First-principles data

bond-breaking step that turns adsorbed AlBrCl2 into adsorbed AlCl2 plus bromine adatom on Al/Sc-terminated Al3Sc(111) by rev-vdW-DF2 (remark: this method missed its lab check) -> ETS − EIS, with the adsorbed reactant as initial state 0.09 eV, transition-state energy relative to the gas-phase reactant -1.87 eV
Ruddlesden-Popper Ba3Ti2O7, (001) film at -2% biaxial strain, space group I4/mmm, the ideal Ruddlesden-Popper cell's axes a ≤ b, single domain at 0 K and fixed strain by PBEsol (remark: the same calculation in r2SCAN+rVV10 missed its lab check) -> ⟨εs⟩ 143, static k value in the film thickness direction 35.9, static dielectric constant along a 197, static dielectric tensor component εbb 197, static k value in the c direction 35.9
gas-phase DEA reaction Si(SiH3)Cl2 + e⁻ → Si(SiH3)Cl⁻ + Cl by CCSD(T)//ωB97X-D3(BJ) (remark: not checked against measurements) -> 0 K thermochemical threshold energy 1.85 eV
amorphous indium gallium zinc oxide with an atomic ratio of In:Ga:Zn = 2:2:1, O atom (bonded to 1 In and 2 Ga at 1.87 to 2.16 Å), defect-free, melt-quenched sample 1 by HSE06 on r2SCAN geometries (remark: such values missed their lab check; a learned potential made the glass) -> ¹⁷O C_Q 5.91 MHz
Os (P63/mmc), free-standing 1.16 nm diameter [10-10] nanowire, 36 atoms per repeat by PBEsol on rescaled r2SCAN geometries (remark: functionals differ widely on its moments) -> electronic density of states at the Fermi energy, N(EF) 1.34 states/(eV atom)
gas-phase reaction GaCl2(NH2) → GaCl2 + NH2 by a collision-limit estimate on CCSD(T)//PBE0-D3(BJ) (remark: not checked against measurements) -> maximum possible log10 k∞ at 200 °C, k∞ in s⁻¹ -22.5, maximum possible log10 k∞ at 300 °C, k∞ in s⁻¹ -15.4, maximum possible log10 k∞ at 400 °C, k∞ in s⁻¹ -10.5
α-In2Se3-type monolayer of In2Se3 at the transition state of uniform polarization reversal, the polar form is taken with its fourfold metal below and sixfold above, doped by two symmetric gates, carriers at 300 K, atoms held fixed by r2SCAN+rVV10 (remark: not checked against measurements) -> electronic free energy relative to its polar form with 10×10¹³ holes per cm² 59.96 meV per 5-atom cell, electronic free energy relative to its polar form with 3×10¹³ holes per cm² 42.78 meV per 5-atom cell, electronic free energy relative to its polar form with 1×10¹³ holes per cm² 38.30 meV per 5-atom cell, electronic free energy relative to its polar form with no carriers 36.19 meV per 5-atom cell, electronic free energy relative to its polar form with 1×10¹³ electrons per cm² 37.29 meV per 5-atom cell, electronic free energy relative to its polar form with 3×10¹³ electrons per cm² 37.32 meV per 5-atom cell
amorphous SiO2 with 4.1 OH/nm², reaction O-H* + HfCp(OMe)3 → O-Hf(C5H5)(OMe)2* + MeOH (HfCp(OMe)3 = (cyclopentadienyl)trimethoxohafnium) at a full inhibitor layer of (dimethylamino)trimethylsilane (bound by SiMe3(NMe2) + H* → SiC3H9* + C2H7N; 2.8 per nm²), less one molecule per cell,, slab cell with a surface area of 1.45 nm² by rev-vdW-DF2//r2SCAN+rVV10 (remark: not checked against measurements; one patch of a glass that a learned potential made; the slab has a lower form) -> TS energy relative to separated reactants -0.42 eV, reaction barrier from the adsorbed state 0.18 eV, shift of the transition-state energy by the inhibitor, inhibited less uninhibited surface, each at its best site 0.58 eV, reaction energy from the separated reactants to the adsorbed products -0.93 eV, ΔEr for non-interacting reactants going to non-interacting products -0.40 eV
amorphous SiOCN with 11% H (modelled as Si40O40N18C10H14), reaction Si-O + HF → Si-F + H-O of one molecule with one Si-O bond, at one 1.62 Å bond picked as typical, with the attacked Si bonded to 3 O and 1 N, and the leaving O to 2 Si at an angle of 120° to the bond by rev-vdW-DF2 on r2SCAN+rVV10 geometries (remark: the same calculation in r2SCAN+rVV10 missed its lab check on reaction energies; the glass is a bond-switching model; the attacked bond doesn't fully break) -> product-state energy with the free molecule plus empty glass as the zero of energy (negative = more stable) 0.63 eV
monoclinic (P21/c) HfO2 with Lu on 3.12% of the cation sites and Nb on 3.12% of the cation sites, stress-free, one quasi-random Hf30LuNbO64 cell by r2SCAN (remark: not checked against measurements) -> ε∞ (mean) 4.59
Al(CH3)(a) → Al(a) + CH3(a) on the (110) face of CoAl exposing both Al and Co by r2SCAN+rVV10//rev-vdW-DF2 (remark: this method puts whole depositions too far uphill; the slab's lower magnetic state isn't used) -> reaction energy with each species adsorbed separately 0.50 eV
dissociative (e,2e) reaction of gas-phase MoCl2I leading to neutral MoClI and the Cl⁺ ion by r2SCAN-D4//ωB97X-D3(BJ) (remark: not checked against measurements) -> 0 K thermochemical threshold energy 17.03 eV
gas-phase formation of SiF3CH2CH3 and Zn(C2H5)F from SiF4 and Zn(C2H5)2 via ligand exchange by r2SCAN-D4//ωB97X-D3(BJ) (remark: not checked against measurements) -> 298 K activation enthalpy for the singlet channel measured from the separated-reactant asymptote 69.4 kJ mol⁻¹
NH2(ads) on Ir(111) with an initial acetylacetonate coverage of 3.1 per nm², 1.61 nm² cell, acac: acetylacetonate by optB88-vdW//rev-vdW-DF2 (remark: the same calculation in rev-vdW-DF2 missed its lab check on clean surfaces; the layer rearranges into a lower form than its reference; the layer has a lower arrangement that the search missed; the search may have missed a lower arrangement of the layer) -> formation energy relative to NH3(g) and H2(g) 0.23 eV
added fluorine atom in amorphous WSi2, in one cell, at the most stable site, with nearby atoms Si 1.68, Si 2.22, W 2.81 Å away by r2SCAN (remark: a learned potential made the glass) -> lowest of the three F vibrational frequencies with host atoms fixed 192 cm-1, F local vibrational mode (LVM) frequency (middle of three, fixed host) 219 cm-1, highest of the three local vibrational mode (LVM) frequencies of F in the frozen host 515 cm-1
an isolated pair of neutral C and Ru atoms, lowest electronic state found, relative to the separate atoms by scalar-relativistic ωB97M-V (remark: not checked against measurements) -> interatomic potential energy U(r) at r = 0.45 Å 737.2 eV, interatomic potential energy U(r) at r = 0.5 Å 545.9 eV, interatomic potential energy U(r) at r = 0.6 Å 310.5 eV, interatomic potential energy U(r) at r = 0.7 Å 176.2 eV, interatomic potential energy U(r) at r = 0.8 Å 96.19 eV, interatomic potential energy U(r) at r = 0.9 Å 50.44 eV
Mo(110) with adsorbed ZnCl by r2SCAN+rVV10//rev-vdW-DF2 (remark: the same calculation in rev-vdW-DF2 missed its lab check; some starts fell apart, so it may be short-lived) -> formation energy relative to Zn(s), HCl(g) and H2(g) -1.88 eV
GaAs (F-43m), Bi on As's site at the Ga core of the 90° Shockley partial, Burgers vector 1/6⟨112⟩, line along ⟨110⟩, glide plane (111), core structure: glide set, with the double-period reconstruction, one defect per 16.0 Å of line by HSE06 on r2SCAN geometries (remark: the same calculation in r2SCAN missed its lab check in Si) -> Eb to the dislocation (Eb > 0 attractive), EF − E_VBM = 0.45 eV 0.79 eV, Eb to the dislocation (Eb > 0 attractive), EF − E_VBM = 1.19 eV 0.58 eV
Cu-Al compound CuAl2 (I4/mcm, #140), Ge diffusion by exchange with a vacancy, Al-site substitutional–vacancy pair, vacancy also on the Al site by r2SCAN (remark: not checked against measurements; activation energies built on it missed their lab check) -> migration barrier Em (∥ [001]) 0.71 eV, upper bound on the migration barrier within the (110) plane 0.82 eV, Em (3D), upper bound 1.06 eV, E_saddle,max (solute hops) − E_min (solute–vacancy pair) 0.71 eV
m-HfO2, Ru at the Hf position, charge -3, spin 1/2, about C1 symmetry, nucleus: O with 3 Hf at 2.04 to 2.20 Å and 1 Ru at 2.06 Å, 2.06 Å from the atom with the most spin by DD-PBE0 on HSE06 geometries (remark: this charge is never the stable one) -> ¹⁷O isotropic hyperfine coupling constant 1.58 MHz, anisotropic ¹⁷O hyperfine coupling constant b (A∥ = a + 2b) -0.58 MHz, quadrupolar coupling constant χ of oxygen-17 -1.51 MHz, Voronoi atomic spin population ρ 0.004 electrons
cadmium-doped wurtzite ZnS (25% of cation sites), fully relaxed Zn36Cd12S48 supercell, one special quasi-random structure by HSE06 (remark: not checked against measurements) -> c-axis longitudinal acoustic velocity with piezoelectric stiffening 5.46 km/s
neutral Si atom interacting with a neutral Br atom in vacuum, lowest-energy electronic solution found, vs. two non-interacting atoms by scalar-relativistic Hartree-Fock (remark: not checked against measurements) -> interatomic potential energy U(r) at r = 0.2 Å 9281.0 eV, interatomic potential energy U(r) at r = 0.25 Å 5786.4 eV, interatomic potential energy U(r) at r = 0.3 Å 3758.9 eV, interatomic potential energy U(r) at r = 0.35 Å 2556.1 eV, interatomic potential energy U(r) at r = 0.4 Å 1817.0 eV, interatomic potential energy U(r) at r = 0.45 Å 1342.1 eV
otherwise H-passivated Si(001)-2×1 surface, reaction Ge2H6(g) → GeH3* + GeH3* (dissociative adsorption; GeH3 goes to the Si atom and GeH3 to the As atom) at the two atoms of one dimer (bare Si and bare As), lateral cell area of 2.36 nm² by transition-state theory on rev-vdW-DF2//r2SCAN+rVV10 (remark: r2SCAN+rVV10 missed its lab check on barriers) -> log10 of the number of barrier crossings per second per free site from the gas at 1 Torr, 400 °C 0.7, log10 of the number of barrier crossings per second per free site from the gas at 1 Torr, 600 °C 1.1, log10 of the number of barrier crossings per second per free site from the gas at 1 Torr, 800 °C 1.4, log10 of the number of barrier crossings per second per free site from the gas at 1 Torr, 1000 °C 1.6, log10 of the rate coefficient in s⁻¹ for crossing the barrier out of the adsorbed state at 400 °C 8.8, log10 of the rate coefficient in s⁻¹ for crossing the barrier out of the adsorbed state at 600 °C 9.7
a single Rh adatom at a B step (with a triangular microfacet), with Sn in every second site of its edge, of Rh(111) by transition-state theory on PBEsol (remark: the same calculation in r2SCAN+rVV10 missed its lab check on barriers; the adatom is metastable, as it's lower once it enters or rearranges the surface; the added element's arrangement is assumed) -> per-path rate constant for hopping along the foot of the step at 25 °C 7.0 s⁻¹, per-path rate constant for hopping along the foot of the step at 100 °C 1400 s⁻¹, per-path rate constant for hopping along the foot of the step at 250 °C 570000 s⁻¹, per-path rate constant for hopping along the foot of the step at 400 °C 1.6e+07 s⁻¹
gaseous Mo(allyl)2⁺, quartet, cation of: bis(allyl)molybdenum by B2GP-PLYP-D3(BJ)//ωB97X-D3(BJ) -> Eel(doublet) − Eel(quartet) 0.09 eV
XeF2 adsorbed on H-terminated Si(111), with one H on each top Si atom, molecular adsorption, coverage 0.87 nm⁻² by r2SCAN+rVV10 (remark: at best metastable, as a reacted form is lower in r2SCAN+rVV10) -> Bader charge on the adsorbate (net, positive for electron loss) -0.03 e, adsorption-induced change in vacuum level, ΔE_vac 0.01 eV
antipolar o-HfO2 (Pbca) with 3.12% Ba cation substitution compensated by 1.56% vacancies on the O sublattice, epitaxial constraint: polar phase (001), biaxial strain +1%, orientation of lowest energy for this phase, 1 SQS, Hf31BaO63 by r2SCAN+rVV10 -> average Bader charge of Ba 1.54 e, average Bader charge of Hf 2.73 e, average Bader charge of O -1.36 e
InGaZnO4 (indium gallium zinc oxide) (P2/m, #10), vacancy–H defect pair (V_{O}–H_{i}), with an ordered cation distribution, O site with local environment 3 In + 1 Zn, mean neighbour distance 2.12 Å, net spin moment 1 μB when the charge is +2 and 0 μB when it is +1, in a metastable geometry when it is +1 by HISS (remark: one charge is never the lowest (negative U); the pair isn't bound at some charges; one vibration describes it poorly; from an extrapolated curve; such barriers missed their lab check, and real ones can be far lower) -> electron capture barrier Eb (classical, CCD, initial charge state q = +2) 0.00 eV
third transition state in the aqueous oxidation of the Si-Sn bond of Si(OH)3-SnH3 (a cluster model of SiGeSn) by peracetic acid, 3 further explicit waters, etchant at 1 mol/L, multistep oxidation; at this point: Sn-O forms and O-O breaks by ωB97M-V/SMD//B3LYP-D4 -> IAO-derived charge of the silicon center 1.95 e, intrinsic atomic orbital (IAO) charge of the departing tin -0.07 e
2-atom Mo cluster on TiN(111), with a full layer of O in the places of the next N, and H on one O in three, lowest-energy isomer identified, without surface reaction by RPBE (remark: the same calculation in r2SCAN+rVV10 missed its lab check; an idealized termination) -> energy per atom relative to the bulk metal 3.45 eV, Eb = (E_slab + n E_atom − E_cluster/slab)/n 2.20 eV
dissociative electron ionisation of an isolated SF2Br molecule into SF2⁺, atomic bromine and 2 outgoing electrons by r2SCAN-D4//ωB97X-D3(BJ) (remark: not checked against measurements) -> 0 K thermochemical threshold energy 10.84 eV
CaPd2P2 (calcium palladium phosphide) (I4/mmm, #139), monocrystalline, zero surface specularity, mean over crystallographic orientations by r2SCAN + a Boltzmann size-effect model (remark: not checked against measurements; its bulk resistivity comes from a calculation that missed its lab check) -> film resistivity ρ at t = 5 nm, T = 295 K 39.7 uOhm cm, film resistivity ρ at t = 10 nm, T = 295 K 32.2 uOhm cm, film resistivity ρ at t = 20 nm, T = 295 K 28.2 uOhm cm, film resistivity ρ at t = 50 nm, T = 295 K 25.8 uOhm cm